Crystal & Symmetry & System & Theory & Result & lab value \\
\hline
ScAlB₃ & Cmcm, No. 63 & - & r2SCAN, quasi-harmonic to first order & direction-averaged linear expansion coefficient α_L(300 K) computed with the r2SCAN functional 7.4 10⁻⁶/K; mean linear CTE (300–1000 K, r2SCAN) 9.6 10⁻⁶/K; r2SCAN-calculated mean Grüneisen constant at 300 K 1.44; (∂P/∂T)_V at 300 K (r2SCAN) 4.00 MPa/K & - \\
La2CrO6 & C2/c & - & DFT-r2SCAN & heat of formation -3.04 eV per atom & - \\
Sr3Si6O9N4 & P3 & - & DFT-r2SCAN & calculated electronic band gap 4.83 eV & - \\
Ca₃V₂O₈ (calcium orthovanadate) & C2/m, No. 12 & - & the Bethe-Salpeter equation (on r2SCAN's bands) & S_1 exciton binding energy (BSE) 1.945 eV; singlet–triplet exchange splitting of the lowest exciton 312.5 meV; lowest bright exciton oscillator strength for optimally polarised light 1.76 per nm³; total oscillator strength of the lowest bright exciton 0.59 per nm³; energy of the first non-dark singlet exciton relative to the lowest singlet 0.000 meV; first bright exciton energy above S_1 343 meV & - \\
Fe₂GeO₄ (iron orthogermanate) & Fd3̄m, No. 227 & - & r2SCAN+U & density 5.50 g/cm3; ΔE vs. competing phases -43 meV atom⁻¹ & density = 5.55 g/cm³ (spinel) \\
Ba₃Mn₂RuO₉ & Cm, No. 8 & - & r2SCAN+U & calculated direct gap E_g^dir 1.08 eV & - \\
MgV2O5 & Cmcm & - & r2SCAN+DMFT at 600 K with no U on the anions, paramagnetic, at long wavelengths & long-wavelength refractive index from DMFT 2.073 & - \\
ScHfGaGe₃ & Amm2, No. 38 & - & the bands' velocities (r2SCAN, with PBEsol's spin-orbit correction) & plasma frequency ω_p (r²SCAN, with any spin-orbit correction) 5.10 eV & - \\
Ta₄Ir₅ & I4/mmm, No. 139 & (101) face & DFT-r2SCAN & electron work function 4.50 eV & - \\
Pb₂V₃O₉ & Cc, No. 9 & gap: own, wavelength: 589, thickness: 100 & r2SCAN+U & calculated energy of the absorption threshold above the fundamental gap 0.78 eV; calculated Kane energy at the minimum direct band gap 0.00 eV; real part of the complex refractive index at 589 nm 2.56; refractive-index anisotropy at 589 nm 0.086 & - \\
Sr₃Sc(BO₃)₃ & R3̄, No. 148 & - & DFT-r2SCAN & calculated direct gap E_g^dir 5.34 eV & - \\
Y2CuSn6 & Cmmm & - & DFT-r2SCAN & G 38 GPa; Young's modulus E 96 GPa & - \\